When Nb substituting for Zn in zinc(II) selenide is calculated with HSE, the lowest stable charge is 0.00 e.

When Fe substituting for Si in silicon carbodiimide nitride (space group Aea2) is calculated with HSE (remark: this method missed its lab check), the lowest stable charge is -2 e.

We ran r²SCAN with HSE06 band edges on an interstitial Ar atom in ordered Mg0.25Zn0.75Se (space group P-43m) (an ordered alloy) (remark: the carriers may be the host's own; a lower state may be missing; a further charge may be stable) and found that its lowest stable charge is 0.00 e.

We ran HSE on interstitial Co in ZrO2 (space group Pca21) (remark: a lower state may be missing; a charge may not be stable; a further charge may be stable; this method missed its lab check) and found that its lowest stable charge is -3 e.

We ran DD-RSH-CAM on C substituting for S in ordered ZnSe0.25S0.75 (space group P-43m) (an ordered alloy) (remark: a further charge may be stable) and found that its lowest stable charge is -2 e.

We ran DD-RSH-CAM on an interstitial N atom in ordered Mg0.5Zn0.5Se (space group P-4m2) (an ordered alloy) (remark: a lower state may be missing; this method missed its lab check) and found that its lowest stable charge is -1 e.

We ran r²SCAN with HSE06 band edges on Ni on Si's site in HfSiO4 (space group I41/amd) (remark: a lower state may be missing; the carriers may be the host's own; a charge may not be stable; this method missed its lab check) and found that its lowest stable charge is -4 e.

When Cd substituting for Ba in tetragonal barium titanium oxide is calculated with HSE (remark: the perfect host is probably unstable at 0 K), the lowest stable charge is 0.00 e.

We ran HSE on Ga on Si's site in ZrSiO4 (space group I41/amd) (remark: a further charge may be stable; not checked against measurements) and found that its lowest stable charge is -1 e.

When Nb substituting for Cd in wurtzite cadmium(II) selenide is calculated with HSE (remark: a further charge may be stable), the lowest stable charge is 0.00 e.

When Nb substituting for Mg in ordered Mg0.75Cd0.25Te (space group P-43m) (an ordered alloy) is calculated with DD-RSH-CAM (remark: a charge may not be stable), the lowest stable charge is -2 e.